Simulation summary

compound  system  theory  remark  C 1s XPS peak position on a binding-energy scale zeroed at the adsorbate-free surface's vacuum level and calibrated with one measured line [eV]
amorphous SiO₂ surface at a coverage of 4.1 OH per nm²  C atom (in a molecule with no bond to the surface; bonded to 2 H, C and S) of intact adsorbed EtSH, adsorbed at a surface density of 0.69 × 10¹⁴ per cm²  PBEsol ΔSCF on r2SCAN+rVV10 geometries  its lab check passed, but had no case like this; one small patch, and a learned potential made the glass; the surface is metastable, as it has a lower form  291.05